Mg5Zn3 (space group P63/mcm), neutral He interstitial, 32-atom cell
functional: HSE06 hybrid DFT
density of states within about 0.4 eV of the Fermi level: 0.285 states/eV per atom

GdPt2In (10-10) surface (space group #194), 3.9 Å thick
functional: GGA-PBEsol
density of states within about 0.2 eV of the Fermi level: 0.993 states/eV per atom
largest spin moment on one atom: 6.922 μB

Hf2Pd9Sn (space group #123), Au_Pd (site 1 of 4), 1 out of 18
functional: PET-OMat-S (machine-learned potential)
substitution energy: 0.76 eV

ScHfAg4 (space group #123)
functional: DFT-LDA
density of states within about 0.4 eV of the Fermi level: 0.432 states/eV per atom

Zr2PtSi2 (space group #71)
functional: r2SCAN meta-GGA
density of states within about 0.2 eV of the Fermi level: 0.509 states/eV per atom

SrRu2SiP (100) surface (space group #107), 8.2 Å thick
functional: GGA-PBEsol
computed band gap: 0.00 eV

YGaAl6N8 (space group P-42m), neutral Ga-on-Al antisite (site 1 of 3), 32-atom cell, from the pure elements
functional: MACE-MPA-0 (machine-learned potential)
defect formation energy: 1.75 eV

Ni3In4 (110) surface (space group #12), 3.9 Å thick
functional: MACE-MPA-0 (machine-learned potential)
surface energy: 0.95 J/m²

GdAl2Si2 (space group #164), Ca_Gd, 1 out of 6
functional: GGA-PBEsol
lattice constant a: 4.171 Å
lattice constant c: 6.607 Å
mean distance from the doped site to its 6 nearest neighbours: 2.967 Å
change in volume per atom: 0.502 %

Ca2Ag4Zn3Al (space group P-4m2), neutral Ag vacancy (site 2 of 3), 30-atom cell
functional: mTASK
remark: doubtful
density of states within about 0.4 eV of the Fermi level: 0.350 states/eV per atom

La2ScPt2 (space group #127), Zn_Pt, 1 out of 12
functional: DFT-LDA
remark: doubtful: it includes the strain energy of another functional's geometry
substitution energy: 1.97 eV

Cs2K2Zn4SbP3 (space group #8)
functional: r2SCAN meta-GGA
mean distance from Sb to its 3 nearest neighbours: 2.545 Å
mean distance from P to its 3 nearest neighbours: 2.388 Å

Y2Au3AgGa4 (space group #115), V_Au⁰ (5-fold site), 30 atoms/cell
functional: r2SCAN+SOC
density of states within about 0.4 eV of the Fermi level: 0.451 states/eV per atom

VMo (101) surface (space group #129), 10.9 Å thick
functional: DFT-LDA
remark: doubtful: it includes the strain energy of another functional's geometry
surface energy: 3.32 J/m²

TiFeP (10-10) surface (space group #189), 10.2 Å thick
functional: GGA-PBEsol
computed band gap: 0.00 eV

SrNi2Si2N (space group I4/mmm), (100) surface, 3.8 Å film
functional: vdW-DF2
remark: doubtful: it includes the strain energy of another functional's geometry
surface energy: 1.10 J/m²

PtAg2 (10-11) surface (space group #164), 11.4 Å thick
functional: r2SCAN+SOC
work function: 4.54 eV

V2Se3 (space group #2)
functional: PET-OMat-S (machine-learned potential)
remark: not the ground state
volume: 18.9 Å³ per atom

Li2NiO3 (space group #12), Cu_Ni, 1 out of 8
functional: r2SCAN meta-GGA
net spin moment of the cell: 1 μB
largest spin moment on one atom: 0.474 μB

As2O3 (space group C2), sheet, 4 layers
functional: BEEF-vdW
electron affinity: 2.38 eV

Cu3Al4 (11-20) surface (space group #160), 4.1 Å thick
functional: HSE06 hybrid DFT
computed band gap: 0.00 eV

MoRh5Ga4 (space group P4/mmm)
functional: GGA-PBEsol
energy of formation: -0.59 eV per atom

Rb2OsO4 (space group #121)
functional: GGA-PBEsol
static permittivity: 4.9

Ir2Ni12CuAg (space group #65)
functional: r2SCAN meta-GGA
net moment: 0.64 μB per atom